Computed values

We ran LDA on the monoclinic ordered Sc0.4In0.2Al0.4N (1 0 0) surface [C2/m, No. 12] (thickness t = 8.8 Å) and found that its CBM depth below vacuum is 4.05 eV.
When a (101) film of PtPd (about 14 Å thick ({111} on the underlying cubic axes)) is calculated with PBE, the density of states N(E) averaged over approximately EF ± 0.2 eV is 1.881 states/eV per atom.
We ran PBEsol on the ω-Zr (0001) surface [P6/mmm, No. 191] (thickness t = 11.4 Å) and found that its density of states N(E) averaged over approximately EF ± 0.2 eV is 1.263 states/eV per atom.
When the hexagonal-diamond Ge (0001) surface [P6_3/mmc, No. 194] (H-terminated 13.4 Å slab) is calculated with rSCAN (remark: doubtful: it includes the strain energy of another functional's geometry), the surface formation energy with respect to the bulk and H2 molecules is 0.257 J m-2.
We ran HSEsol on an atomically thin sheet of monoclinic ordered In0.75Ga0.25Se [Pm, No. 6] (2-layer-thick film) (remark: doubtful) and found that its CBM depth below vacuum is 4.44 eV.
When the (010) surface of WMoGeSi3 [Amm2] (6.8 Å film) is calculated with PBE+rVV10L (remark: doubtful), the density of states N(E) averaged over approximately EF ± 0.2 eV is 0.665 states/eV per atom.
We ran PBE+D3 on In2Ga6P6AsSb [Cm] (remark: doubtful: it includes the strain energy of another functional's geometry) and found that its In8P6AsSb–Ga8P6AsSb mixing energy (Cm endmembers as reference) is 16.02 meV/atom.
When the B4 MgSe (10-10) surface (thickness t = 3.7 Å) is calculated with LDA, the ionization energy is 6.25 eV.
When Ge substituting for Sb in zinc-blende InSb [F-43m] (1 in 16) is calculated with PBE, the a is 6.612 Å, the average of the 4 shortest interatomic distances from the doping site is 2.684 Å and the relative change in volume per atom is -1.285 %.
We ran PBE+D3(BJ) on a sheet of CaMg2I6 [C2/m] (1 layer) and found that its mean nearest-neighbour distance is 2.949 Å, its distance between the outermost atomic planes is 3.575 Å, its a is 4.218 Å and its b is 22.10 Å.
When a neutral vacant Te site (Va_Te) (site 3 of 4) in orthorhombic ordered W0.25Mo0.75Te2 [Imm2, No. 44] (24-atom simulation cell) is calculated with optB88-vdW, the theoretical energy gap between occupied and unoccupied states is 0.111 eV.
When Sr2Ca2AsPBr2 [I4/mmm] is calculated with PBE, the bulk modulus B0 is 39 GPa.
We ran PBE on a substitutional As impurity at the S site (As_S) (3-fold site) in a sheet of ordered Bi2S1.5Te1.5 (1/6 substitution) (remark: doubtful: the moment doesn't fit the electron count, so bands are partly filled on this k-mesh) and found that its theoretical largest energy gap near the Fermi level is 0.614 eV and its theoretical energy gap between occupied and unoccupied states is 0.000 eV.
We ran r2SCAN+rVV10 on the alpha-GdC2 (1 1 0) surface (thickness t = 5.2 Å) (remark: not the ground state; doubtful: it includes the strain energy of another functional's geometry) and found that its surface energy per unit area is 0.94 J m-2.
We ran MACE-MPA-0 (machine-learned potential) on the orthorhombic CoAuGe2 (1 0 0) surface [Pmn2_1, No. 31] (thickness t = 7.3 Å) and found that its surface energy per unit area is 0.47 J m-2.
We ran PBE+D3 on an atomically thin sheet of monoclinic Bi3SbTe6 [Cm, No. 8] (1 layer thick) (remark: doubtful) and found that its ionization energy is 5.28 eV.